Calculations on an As dopant on a Si site (As_Si) (site 3 of 3) in orthorhombic ordered Zr0.25Ti0.75Si [Cmc21] (1 in 16) with DFT (PBE) yield a unit cell dimension a of 7.407 angstrom, a unit-cell parameter b of 10.20 angstrom, a cell length c of 6.676 angstrom, an average bond length at the dopant site (9 nearest neighbors) of 2.643 angstrom and a per-atom volume change ΔV/V0 of 0.400 %. With DFT (PBE), we obtain for a two-dimensional crystal of ordered Ta0.5Nb0.5TeSe a unit cell dimension a of 3.573 angstrom, a unit-cell parameter b of 6.242 angstrom, an average nearest-neighbour interatomic distance of 2.676 angstrom, a separation of the outermost nuclei along the surface normal of 3.646 angstrom and an avg. distance from Nb to its 6 NNs of 2.744 angstrom. Calculations on a Mo dopant on a Ti site (Mo_Ti) in monoclinic ordered Hf0.25Zr0.5Ti0.25Si [Pm] (1 in 4) with r2SCAN meta-GGA yield a unit cell dimension a of 5.216 angstrom, a unit-cell parameter b of 3.746 angstrom, a cell length c of 6.843 angstrom, an average bond length at the dopant site (7 nearest neighbors) of 2.686 angstrom and a per-atom volume change ΔV/V0 of -0.536 %. With DFT (PBE), we obtain for a substitutional P impurity (P_C) in cubic diamond (C) (1 in 54) a unit cell dimension a of 3.605 angstrom, an average bond length at the dopant site (4 nearest neighbors) of 1.707 angstrom and a per-atom volume change ΔV/V0 of 2.855 %.